With r2SCAN+rVV10 on rescaled rev-vdW-DF2 geometries, we obtain for Mo(111) with one Mo atom 5.2 Å below the surface replaced by Si (remark: the same calculation in rev-vdW-DF2 missed its lab check on pure metals) a substitutional formation energy E_form (Si supplied by solid silicon, Mo removed to solid molybdenum) of -0.10 eV. Calculations on the reaction SiFI3* → SiFI2* + I* on Ni/Si-terminated NiSi(111) with harmonic transition-state theory on optB88-vdW//rev-vdW-DF2 (remark: the same calculation in rev-vdW-DF2 missed its lab check on barriers) yield a lg(k_fwd/s⁻¹) at 200 °C of 11.5, a lg(k_fwd/s⁻¹) at 300 °C of 11.7, a lg(k_fwd/s⁻¹) at 400 °C of 11.9, a log10 of the site-normalized backward rate constant in s⁻¹ at unit coverages, 300 °C of -3.6 and a log10 of the reactive uptake coefficient per gas-surface collision at T = 300 °C of 0.0. With optB88-vdW//r2SCAN+rVV10, we obtain for the reaction C2H3O2* + H* → CH4 + CO2* at a full inhibitor layer of acetic acid (bound by AcOH + NH2* → C2H3O2* + NH3; 4.3 per nm²) on NH₂/NH-terminated amorphous Si₃N₄ (4.3 NH₂/nm², 4.3 NH/nm²) (1.16 nm² cell) (remark: r2SCAN+rVV10 missed its lab check on layers' densities and losses; its edge-sharing tetrahedra may be unusually reactive; one patch of a glass that a learned potential made; the slab has a lower form) an activation energy of 3.64 eV, a ΔE_rxn to the adsorbed products of 0.25 eV, an E_rxn, separated final state of 0.41 eV and a byproduct desorption energy, E_des of 0.16 eV. Calculations on CH₃NC(CH₂)NCH₂* on Ru(101̄1) with r2SCAN+rVV10//rev-vdW-DF2 (remark: the same calculation in rev-vdW-DF2 missed its lab check) yield an energy of formation from CH₄(g), NH₃(g) and H₂(g) of 3.41 eV. Calculations on one H2O molecule in densified glassy SiO₂ with r2SCAN+rVV10 (remark: not checked against measurements; the glass is a bond-switching model) yield a median over 5 cells of the minimum solution energy (relative to the free gas, negative if bound) of -0.60 eV and a ZPE-corrected solution energy at the most stable site (relative to the free gas, negative if bound, median of 5 cells) of -0.45 eV. With r2SCAN on r2SCAN+rVV10 geometries, we obtain for an O atom (in Cl2OW; bonded to W, and to Si of the surface) of reacted WOCl4 (split into Cl2OW (on Si) and 2 × Cl (on Si)) on clean Si(100)-p(2×2) with buckled dimers (coverage 0.85 per nm²) (remark: other products may be lower; less sure, as electrons probably drifted into a level that the hole pulls down) a Bader charge of O with the core hole (hole charge included) of -0.81 e and an increase in the adsorbate's Bader electron population with the core hole (an overestimate of the charge transfer) of 0.45. Calculations on polar orthorhombic (Pca21) Hf₀.₅Zr₀.₅O₂ with Er on 6.25% of the cation sites and compensating vacancies on 1.56% of the O sites ((001) film at -2% biaxial strain, one quasi-random Hf15Zr15Er2O63 cell, single domain, axis 1 the long one and 3 along the polarization as counted from fluorite) with PBEsol (remark: not checked against measurements) yield a d33,eff of a clamped film along the film normal of -1.97 pm/V. Calculations on [Cu(H₃SiO₄)(OH)(H₂O)₃] in water (square pyramidal, doublet, ligand bound by 1 O, protonated at O ×3; ligand, in any protonation state: silicate) with ωB97M-V/SMD//B3LYP-D4 with 12 explicit outer waters yield a net intrinsic atomic orbital charge of the outer-sphere water molecules of 0.07 e. Calculations on the reaction [C4H10O3P]H* + Hf(NMe2)4 → [C4H10O3P]Hf(NMe2)3* + HNMe2 (Hf(NMe2)4 = tetrakis(dimethylamido)hafnium) at a full inhibitor layer of butylphosphonic acid (bound by BuPO3H2 + OH* → PC4H10O3* + H2O; 4.5 per nm²) on m-ZrO₂(1̄11) hydroxylated with 4.5 bridging OH nm⁻² (1.33 nm² cell, gas at 10 Pa) with transition-state theory on optB88-vdW//r2SCAN+rVV10 (remark: not checked against measurements; a product has no bond to the surface, and might desorb; an unconfirmed saddle; other bonds change too; the reference layer relaxed to a lower form; with estimated vibrations) yield a log k_b (base 10, backward reaction, s⁻¹) at 250 °C of 0.8. With harmonic transition-state theory on r2SCAN+rVV10//rev-vdW-DF2, we obtain for the elementary step Rh(PF₃)₄* → Rh(PF₃)₃* + PF₃* on Si-terminated RhSi(011) in the MnP structure (b < a < c setting) (remark: the same calculation in rev-vdW-DF2 missed its lab check on barriers; no saddle, as the path falls straight to the products) a lg(k_fwd/s⁻¹) at 200 °C of 12.0, a lg(k_fwd/s⁻¹) at 300 °C of 12.1, a lg(k_fwd/s⁻¹) at 400 °C of 12.2 and a log10 of the site-normalized backward rate constant in s⁻¹ at unit coverages, 300 °C of -4.9. Calculations on an isolated C⁰–Co⁰ atom pair (lowest electronic state found) with scalar-relativistic r2SCAN yield an excitation energy from the lowest to the next electron configuration found at 0.1 Å of 0.80 eV, an excitation energy from the lowest to the next electron configuration found at 0.125 Å of 0.78 eV, an excitation energy from the lowest to the next electron configuration found at 0.15 Å of 0.60 eV, an excitation energy from the lowest to the next electron configuration found at 0.2 Å of 0.07 eV, an excitation energy from the lowest to the next electron configuration found at 0.25 Å of 0.12 eV and an excitation energy from the lowest to the next electron configuration found at 0.3 Å of 0.02 eV. Calculations on a Ga atom (bonded to 6 O; 3.76 Å from the defect) at an O vacancy (charge 0; the missing O was bonded to 4 In; nearest metals In at 1.7 Å, In at 2.1 Å, In at 2.5 Å, In at 2.6 Å and Ga at 3.8 Å) in In-Ga-O in the amorphous phase (In:Ga at. ratio 1:1) with r2SCAN (remark: such values missed their lab check; a learned potential made the glass; includes a lasting rearrangement of the glass) yield a gallium-71 quadrupolar coupling C_Q of 14.9 MHz and an EFG tensor asymmetry of 0.03.